{"formula": "a-InGaZnO (In:Ga:Zn = 5:1:6)", "case": "Zn atom (bonded to 4 O at 1.91 to 2.06 Å), pristine structure from quench run 3", "xc": "HSE06 on r²SCAN geometries", "remark": "such values missed their lab check; a learned potential made the glass", "⁶⁷Zn C_Q [MHz]": 33.3}
{"formula": "dangling bond on a silicon atom with two Si and one O nearest neighbors, in the vicinity of the HfO2/Si(001) interface", "case": "0.4 Å into the Si from interface 1, the upper (001) face of Si against HfO2, total charge +1, reaction: Si-H + H on an anion → bare Si + H2", "xc": "HISS", "remark": "one path at one site in one model; the end was held apart, and is no minimum; a doubtful saddle; no saddle lies above both ends; more than one step, with one saddle converged; the same calculation in HSE06 missed its lab check", "Ea,rev [eV]": 0.00}
{"formula": "gas-phase negative-ion formation process LiBr + e⁻ → Br⁻ + Li", "xc": "r²SCAN-D4//ωB97X-D3(BJ)", "remark": "not checked against measurements", "0 K thermochemical threshold energy [eV]": 0.85}
{"formula": "(101) surface of α-cristobalite SiO2 with a single-silanol density of 4.9 nm⁻²", "case": "C atom (in C10H25HfN2O; bonded to 3 H and N; C-N 1.45 Å) of the adsorbed product of the step O-Hf(NEtMe)3* + tBuOH → O-Hf(NEtMe)2(OtBu)* + HNEtMe (earlier: Hf(NEtMe)4 binds at O-H and loses NEtMe as HNEtMe), coverage 0.61 × 10¹⁴ cm⁻²", "xc": "HSE06 ΔSCF on r²SCAN+rVV10 geometries", "remark": "its lab check passed, but had no case like this; the product may have lower forms", "carbon 1s ionisation energy referred to the adsorbate-free surface's vacuum level after calibration against a single measured line [eV]": 290.95}
{"formula": "dissociative electron capture by gaseous SnO2 to give SnO⁻ and atomic oxygen", "xc": "B2GP-PLYP-D3(BJ)//ωB97X-D3(BJ)", "remark": "not checked against measurements", "0 K thermochemical threshold energy [eV]": 1.77}
{"formula": "substrate-free HfO2 film with a thickness of 6 cation layers, cut parallel to the (100) plane of the polar Pca21 crystal", "case": "bulk P along [001], HCl surface density of 2 per 25 Å² on each of the two faces", "xc": "one-shot HSE06 on r²SCAN+rVV10 orbitals and geometries", "remark": "this method missed its lab check; sensitive to the arrangement of H; the k-mesh can miss a band edge", "ionization energy from the bulk VBM averaged over both surfaces [eV]": 9.56}
{"formula": "gas-phase dissociative ionization e⁻ + GaMe2(NHtBu) → GaMe(NHtBu) + CH3⁺ + 2 e⁻", "xc": "r²SCAN-D4//ωB97X-D3(BJ)", "remark": "not checked against measurements", "0 K thermochemical threshold energy [eV]": 13.13}
{"formula": "Al–Sb bond cleavage in Al(OH)2(H2O)-SbH2 (a cluster model of AlSb) by HF in aqueous solution", "case": "3 additional explicit water molecules, 1 M etchant, pathway in which the metal first binds the incoming group", "xc": "B3LYP-D4/C-PCM", "remark": "this method missed its lab check; the metal has fewer neighbors than in many solids, so may react far more easily than its film; the metal may hold too few waters; ωB97M-V's barriers on metals are below measured ones", "free energy difference at 25 °C between the two points that fix the ωB97M-V barrier (upper minus lower) [kJ mol⁻¹]": 48.2}
{"formula": "reaction ZrCpCl* → ZrCl* + (Cp)* on Si-terminated ZrSi2(021) (axes c < a < b)", "xc": "rev-vdW-DF2", "remark": "this method puts whole depositions too far uphill", "reaction energy with each species adsorbed separately [eV]": 1.06}
{"formula": "the reaction SiBr2CH3* → CH3* + SiBr2* on Si-terminated NbSi2(10-12)", "xc": "r²SCAN+rVV10//rev-vdW-DF2", "remark": "the same calculation in rev-vdW-DF2 missed its lab check", "activation barrier relative to the adsorbed reactant [eV]": 1.01}
{"formula": "the gas-phase dissociation MgH(NMe2)⁺ → MgH⁺ + NMe2", "xc": "ωB97M-V//ωB97X-D3(BJ)", "remark": "not checked against measurements", "energy of dissociation at 0 K [eV]": 2.55}
{"formula": "wurtzite aluminium nitride", "sg": "P6_3mc, hexagonal", "case": "N_Al, charge +3, spin 1/2, about Cs symmetry, nucleus: Al with 4 N at 1.87 to 1.91 Å, 1.91 Å from the atom with the most spin", "xc": "r²SCAN on HSE06 geometries", "²⁷Al nuclear quadrupole coupling constant (NQCC) [MHz]": 5.26, "Voronoi spin population of the atom [electrons]": 0.000}
{"formula": "breakup of the free negative ion AsBr3⁻ into AsBr2⁻ and Br fragments", "xc": "ωB97M-V//ωB97X-D3(BJ)", "remark": "not checked against measurements; a ground state's spin is unsure", "energy of dissociation at 0 K [eV]": 2.54}
{"formula": "a-InGaZnO (In:Ga:Zn = 10:1:1)", "case": "O atom (bonded to 3 In; 3.86 Å from the defect) at interstitial H (charge -1; as a hydroxyl; nearest metals In at 2.6 Å, Ga at 2.6 Å, Ga at 2.8 Å, In at 2.8 Å and In at 3.1 Å)", "xc": "HSE06 on r²SCAN geometries", "remark": "such values missed their lab check; a learned potential made the glass; it may ionize in a larger cell; metals trap two of the electrons, and in HSE06 such forms are almost never as stable as charge +1; includes a lasting rearrangement of the glass", "¹⁷O quadrupolar coupling constant C_Q [MHz]": 4.60}
{"formula": "gas-phase electron-impact dissociative ionization GaFCl + e⁻ → F⁺ + GaCl + 2e⁻", "xc": "B2GP-PLYP-D3(BJ)//ωB97X-D3(BJ)", "remark": "not checked against measurements", "0 K thermochemical threshold energy [eV]": 20.46}
{"formula": "(0001) twin boundary in WC-type MoP", "xc": "GGA-PBEsol", "remark": "not checked against measurements", "work of separation, W_sep [J/m^2]": 6.10}
{"formula": "Cu_5 cluster on the clean InP(110) surface", "case": "unreacted on the surface", "xc": "GGA-PBEsol", "remark": "the same calculation in r2SCAN+rVV10 missed its lab check; may include a change of the surface itself; an atom lies within the surface; rests on an intact structure that is metastable against reacting with the surface", "energy of the heaped or upright form less the flat-lying form [eV]": -0.42}
{"formula": "amorphous In-Ga-Zn oxide (In:Ga:Zn = 1:3:2)", "case": "O atom (bonded to 3 Ga at 1.85 to 1.97 Å), defect-free, quenched sample 3", "xc": "r2SCAN meta-GGA", "remark": "such values missed their lab check; a learned potential made the glass", "¹⁷O quadrupolar coupling constant C_Q [MHz]": 5.57, "asymmetry parameter of the nuclear quadrupole interaction": 0.50}
{"formula": "copper", "sg": "Fm-3m, cubic", "case": "atomic hydrogen adsorbed on the (111) surface, unreconstructed vicinal (332) surface, close-packed B-type steps (triangular microfacet), terrace width 11.7 Å, one H atom per 7.6 Å of step length", "xc": "GGA-PBEsol", "remark": "not checked against measurements; sensitive to the k-mesh", "step-edge binding energy Eb (most favourable terrace site to most favourable step site, positive for attraction to the step) [eV]": 0.08, "step energy change Δβ per unit length (H moved from terrace to step) [meV/Å]": -11, "log₁₀(θ_step/θ_terrace) for the most favorable step and terrace sites in the dilute Boltzmann limit at 25 °C": 1.4, "log₁₀(θ_step/θ_terrace) for the most favorable step and terrace sites in the dilute Boltzmann limit at 200 °C": 0.9, "log₁₀(θ_step/θ_terrace) for the most favorable step and terrace sites in the dilute Boltzmann limit at 400 °C": 0.6}
{"formula": "CuNbTe2", "sg": "P2_1/m, monoclinic", "case": "r2SCAN-optimized geometry with lattice parameters b < a < c", "xc": "PBEsol + Boltzmann transport with a constant mean free path", "remark": "the same calculation in r2SCAN missed its lab check; so anisotropic that a polycrystal's value can lie far from the mean", "apparent carrier density 1/(e·abs(⟨RH⟩)) at 295 K [×10²² cm⁻³]": 7.34, "Hall mobility per nm of mean free path at 295 K [cm² V⁻¹ s⁻¹]": 0.222}
{"formula": "non-symmetric 82° GB on (-1 3 -2)_1/(-1 0 1)_2 in TiSi2 (Strukturbericht C54)", "case": "a shortest, c longest", "xc": "RPBE", "remark": "not checked against measurements; a lower structure may exist", "γGB [J/m^2]": 0.94}
{"formula": "amorphous InGaZnO4 of low density (4.75 g/cm³)", "case": "defect-free", "xc": "r²SCAN with semicore states", "remark": "such values missed their lab check; a learned potential made the glass", "mean size of the quadrupole coupling C_Q of ⁶⁷Zn (highest of 8 quenched samples) [MHz]": 33.5, "scatter (1σ) of the mean size of the quadrupole coupling C_Q of ⁶⁷Zn (over 8 quenched samples) [MHz]": 2.7, "mean size of the quadrupole coupling C_Q of ⁷¹Ga (mean over 8 quenched samples) [MHz]": 19.0, "mean size of the quadrupole coupling C_Q of ⁷¹Ga (lowest of 8 quenched samples) [MHz]": 17.7, "mean size of the quadrupole coupling C_Q of ⁷¹Ga (highest of 8 quenched samples) [MHz]": 20.2, "scatter (1σ) of the mean size of the quadrupole coupling C_Q of ⁷¹Ga (over 8 quenched samples) [MHz]": 0.9}
{"formula": "monoclinic (P21/c) Hf0.5Zr0.5O2 with Cd on 3.12% of the cation sites and compensating vacancies on 1.56% of the O sites", "case": "stress-free, one quasi-random Zr16Hf15CdO63 cell", "xc": "r²SCAN+rVV10", "mass density [g/cm^3]": 7.840, "effective IR-active phonon frequency [cm⁻¹]": 346}
{"formula": "an isolated pair of neutral Sb and Tl atoms", "case": "lowest electronic state found, positive if the Tl end is positive", "xc": "scalar-relativistic r²SCAN", "μ(R = 0.9 Å) [D]": -0.19, "μ(R = 1 Å) [D]": -1.75, "μ(R = 1.1 Å) [D]": -0.88, "μ(R = 1.2 Å) [D]": -0.16, "μ(R = 1.3 Å) [D]": 0.35, "μ(R = 1.4 Å) [D]": 0.70}
{"formula": "reaction MoHCp(CO)3* → MoHCp(CO)2* + CO* on Mo(110)", "xc": "harmonic transition-state theory on RPBE//rev-vdW-DF2", "remark": "it probably has a faster way to split", "decadic logarithm of the forward rate coefficient in s⁻¹ at 200 °C": 12.5, "decadic logarithm of the forward rate coefficient in s⁻¹ at 300 °C": 12.5, "decadic logarithm of the forward rate coefficient in s⁻¹ at 400 °C": 12.5, "log₁₀(k_−1/s⁻¹), reverse step, per site with θ = 1 for each reacting adsorbate, T = 300 °C": 4.8, "log10 of the reactive uptake coefficient per gas-surface collision at T = 300 °C": 0.0}
{"formula": "Y/F co-substituted tetragonal HfO2 of space group P42/nmc, with Y on 12.5% of cation sites and F on 6.25% of anion sites", "case": "zero external stress, random alloy modelled by one Hf28Y4O60F4 SQS", "xc": "GGA-PBEsol", "remark": "not checked against measurements; the tetragonal cell is distorted, and is tetragonal only on average", "average high-frequency dielectric constant ε∞": 4.90}
{"formula": "β-trisilicon tetranitride", "sg": "P6_3/m, hexagonal", "case": "P_N, 6h N site, charge +1, 1 unpaired electron", "xc": "r2SCAN meta-GGA", "distance of the phosphorus atom from its nominal lattice position [Å]": 0.17}
{"formula": "a-Ga2O3", "case": "O atom (bonded to 3 Ga; 3.84 Å from the defect) at an O vacancy holding two H (charge +2; as one H on metal and a hydroxyl; the missing O was bonded to 4 Ga; nearest metals Ga at 1.8 Å, Ga at 2.1 Å, Ga at 2.2 Å, Ga at 2.4 Å and Ga at 3.3 Å)", "xc": "LAK on r²SCAN geometries", "remark": "such values missed their lab check; a learned potential made the glass", "¹⁷O quadrupolar coupling constant C_Q [MHz]": 4.05}
{"formula": "tantalum metal", "sg": "Im-3m, cubic", "case": "Mo_Ta", "xc": "PBEsol on r²SCAN geometries", "remark": "not checked against measurements", "solution energy of Mo relative to bulk Mo [eV]": -0.32}
{"formula": "NH2N(ad) → NH2(ad) + N(ad) on β-Mo2N(001) (Mo/N-terminated)", "xc": "optB88-vdW//rev-vdW-DF2", "remark": "not checked against measurements", "reaction energy with each species adsorbed separately [eV]": -1.83}
{"formula": "zinc(II) selenide", "sg": "F-43m, cubic", "case": "substitutional Co on the Zn site at the (111) intrinsic stacking fault, charge state 0", "xc": "r2SCAN meta-GGA", "Bader charge of Co at the site nearest the fault plane [e]": 0.84, "dNN(Co), site closest to fault plane [Å]": 2.423, "Bader charge of Co far from the fault [e]": 0.84, "distance between Co and its closest neighboring atom, far from the fault [Å]": 2.421, "relaxation volume at a bulk-like site far from the fault plane [Å^3]": -2.2}
{"formula": "anatase cell of 16 TiO2 units with 1 Al and 1 Sb occupying Ti positions", "case": "zero-stress geometry, most favorable configuration found, SG Pmm2, directions from the ideal anatase cell, a ≤ b", "xc": "PBEsol on r²SCAN+rVV10 geometries", "remark": "this method missed its lab check", "optical relative permittivity parallel to a": 6.38, "relative permittivity at optical frequencies for E ∥ b": 6.34, "clamped-ion dielectric constant in the c direction": 5.89}